First-principles data

Formula & Symmetry & Case & Method & Remark & Result & experimental value \\
\hline
Pb2FeNbO6 & P4/mmm & +1.5% shear strain between [001] and [100] & GGA-PBEsol & - & electronic density of states near the Fermi level (within about 0.2 eV) 0.321 states/eV per atom; spin polarization near EF -48.96 %; maximum site-projected spin moment 2.924 Bohr magnetons; strain energy Es 0.688 meV/atom; shear stress σs 1.190 GPa & unstrained PbFe0.5Nb0.5O3 (alloy, rhombohedral perovskite, R3): ordered moment 2.55 μB (polycrystal, for Fe, 4.2 K, neutron diffraction) \\
titanium disulfide (TiS2) & P-3m1, #164 & biaxially strained by +1.2% in the (0001) plane & PBE+D3(BJ) & doubtful & electronic density of states near the Fermi level (within about 0.2 eV) 0.162 states/eV per atom & - \\
gallium antimonide (GaSb) & R-3m, #166 & at 2 gigapascals & SCAN & - & electronic density of states near the Fermi level (within about 0.2 eV) 0.484 states/eV per atom; average Fermi velocity 13.54 10⁵ m/s & - \\
VRuSi & F-43m & - & GGA-PBE & - & electronic density of states near the Fermi level (within about 0.2 eV) 1.536 states/eV per atom; average Fermi velocity 2.234 10⁵ m/s & - \\
Li4Mg intermetallic & C2/m, #12 & biaxially strained by -1.5% in the (001) plane & rev-vdW-DF2 & - & electronic density of states near the Fermi level (within about 0.2 eV) 0.478 states/eV per atom; strain energy Es 1.023 meV/atom; mean in-plane normal stress in the tension-positive convention -0.510 GPa & - \\
vanadium tungsten nitride (VW2N3) & R32, #155 & - & TPSS & - & electronic density of states near the Fermi level (within about 0.2 eV) 0.552 states/eV per atom & - \\
indium antimonide (InSb) & P4/mmm, #123 & lattice parameters set to BiSb values & GGA-PBE & - & electronic density of states near the Fermi level (within about 0.2 eV) 0.618 states/eV per atom & - \\
Pb2CuCdO4 & P4/mmm & - & rev-vdW-DF2 & - & electronic density of states near the Fermi level (within about 0.2 eV) 0.105 states/eV per atom & - \\
molybdenum mononitride (MoN) & P63/mmc, #194 & +5.4% shear deformation between [1-100] and [0001] & GGA-PBE & - & electronic density of states near the Fermi level (within about 0.2 eV) 0.416 states/eV per atom; strain energy Es 19.89 meV/atom; shear stress σs 11.46 GPa & - \\
Al2Cu intermetallic & C2/m, #12 & biaxially strained by +1% in the (001) plane & r²SCAN & - & electronic density of states near the Fermi level (within about 0.2 eV) 0.263 states/eV per atom; strain energy Es 1.181 meV/atom; mean in-plane normal stress in the tension-positive convention 1.567 GPa & - \\
molybdenum tantalum tin selenide (MoTaSnSe6) & P3m1, #156 & at 4 gigapascals & PBE+D3(BJ) & - & electronic density of states near the Fermi level (within about 0.2 eV) 0.346 states/eV per atom & - \\
tantalum titanium carbide (TaTiC2) & P4/mmm, #123 & - & r²SCAN & - & electronic density of states near the Fermi level (within about 0.2 eV) 0.282 states/eV per atom; average Fermi velocity 7.274 10⁵ m/s; Voigt–Reuss–Hill shear modulus 224.8 GPa; Young's modulus (Voigt–Reuss–Hill average) 541.3 GPa; second-order elastic constant C11 594.8 GPa; second-order elastic constant C12 180.8 GPa & - \\
lead tantalum oxide (PbTaO3) & Pm-3m, #221 & at 20 gigapascals & r²SCAN & - & electronic density of states near the Fermi level (within about 0.2 eV) 0.388 states/eV per atom & - \\
lutetium yttrium titanium oxide (LuYTi2O6) & P4/mmm, #123 & - & GGA-PBEsol & - & electronic density of states near the Fermi level (within about 0.2 eV) 0.381 states/eV per atom & - \\
titanium vanadium molybdenum silicide (TiVMoSi6) & P2, #3 & - & GGA-PBE & - & electronic density of states near the Fermi level (within about 0.2 eV) 0.403 states/eV per atom & - \\
lanthanum tantalum telluride (LaTaTe) & P4/nmm, #129 & at 8 gigapascals & r²SCAN & - & electronic density of states near the Fermi level (within about 0.2 eV) 1.393 states/eV per atom & - \\
Co3NiFe4 intermetallic & Im-3m, #229 & -4.5% [001] uniaxial strain & LDA & - & electronic density of states near the Fermi level (within about 0.2 eV) 1.169 states/eV per atom; spin polarization near EF -73.84 %; maximum site-projected spin moment 2.627 Bohr magnetons & - \\
Pd3Cu3Sn2 intermetallic & Pmm2, #25 & - & LDA & - & electronic density of states near the Fermi level (within about 0.2 eV) 0.353 states/eV per atom & - \\
TiVZrS6 & - & sheet & revPBE & - & electronic density of states near the Fermi level (within about 0.2 eV) 0.458 states/eV per atom; spin polarization near EF 70.59 %; maximum site-projected spin moment 0.860 Bohr magnetons & - \\
niobium nickel silicide (NbNiSi) & F-43m, #216 & - & LDA & - & electronic density of states near the Fermi level (within about 0.2 eV) 0.919 states/eV per atom; average Fermi velocity 3.176 10⁵ m/s; Voigt–Reuss–Hill shear modulus 83.02 GPa; Young's modulus (Voigt–Reuss–Hill average) 219.9 GPa; second-order elastic constant C11 314.2 GPa; second-order elastic constant C12 155.8 GPa & - \\
CrCo3 intermetallic & R-3m, #166 & - & GGA-PBE & doubtful & electronic density of states near the Fermi level (within about 0.2 eV) 1.474 states/eV per atom & - \\
GeCSi6 & Pm, #6 & biaxially strained by -3% in the (001) plane & GFN1-xTB (tight binding) & - & electronic density of states near the Fermi level (within about 0.2 eV) 0.165 states/eV per atom; strain energy Es 20.69 meV/atom; mean in-plane normal stress in the tension-positive convention -5.619 GPa & - \\
WC-type NbN & P-6m2 & - & r2SCAN+rVV10 & - & electronic density of states near the Fermi level (within about 0.2 eV) 0.094 states/eV per atom & - \\
PbSiGe2 & P3m1, #156 & lattice parameters set to SnSiGe2 values & LDA & - & electronic density of states near the Fermi level (within about 0.2 eV) 0.133 states/eV per atom & - \\